DFT results

| formula | space group | system | functional | remark | result |
|---|---|---|---|---|---|
| ordered In0.5Ga0.5S0.5Te0.5 | P-3m1, trigonal | -1.5% biaxial strain parallel to (0001) | r2SCAN+D3(BJ) | doubtful: the gap is so narrow that the bands may be crossed or inverted | calculated minimum vertical band gap 0.086 eV |
| La2AuZn3 | Pmm2, orthorhombic | - | HSE03 | - | calculated electronic band gap 0.0 eV |
| Cs2FeCdC6N6 | Fm-3m, cubic | under 4 GPa pressure | mBEEF | - | average volume per atom 18 Å3/atom |
| ordered CdS0.5Se0.5 | R3m, rhombohedral | - | PBEsol | - | frequency of the lowest Γ-point optical mode (negative values denote imaginary frequencies) 36.92 cm⁻¹; average lattice thermal conductivity at 300 K 8.905 W/(m K); lattice thermal conductivity κ⊥ (normal to c) at 300 K 8.261 W/(m K); lattice thermal conductivity parallel to c (300 K) 10.19 W/(m K); direction-averaged lattice contribution to the thermal conductivity at 300 K with every element isotopically pure 9.182 W/(m K) |
| HfPtSSe3 | Pm, monoclinic | - | r2SCAN+D3(BJ) | - | average volume per atom 22 Å3/atom |
| YAl3Hf2N4 | Cm, monoclinic | - | BEEF-vdW | - | average volume per atom 13 Å3/atom |
| TiZrSb | I4mm | - | vdW-DF3-opt2 | - | formation energy from the elements -0.5 eV per atom |
| Ag2In2GeO6 | C2/m, monoclinic | - | SCAN | - | formation energy from the elements -1.4 eV per atom |
| SrLu2S2H4 | I4/mmm | -0.5% uniaxial strain along [100] | r2SCAN+D3(BJ) | - | strain energy per atom 0.169 meV atom⁻¹; uniaxial tensile stress (negative in compression) -0.762 GPa |
| L13 Pt3Cu | - | - | PBEsol | - | electronic DOS in a window of about ±0.2 eV centered on the Fermi energy 0.841 states/eV per atom; direction-averaged Drude plasma frequency 7.435 eV; direction-averaged resistivity scaling figure of merit (ρ0λ) 5.890 10⁻¹⁶ Ω m² |
| La2AgSi | Pmmm, orthorhombic | - | MS-B86bl | - | electronic DOS in a window of about ±0.2 eV centered on the Fermi energy 0.719 states/eV per atom; Fermi velocity averaged over the Fermi surface 3.555 10⁵ m/s |
| SrSnN2O8 | C2/m, monoclinic | - | r²SCAN | - | mean distance between the nitrogen site and the 4 closest atoms 1.376 Å |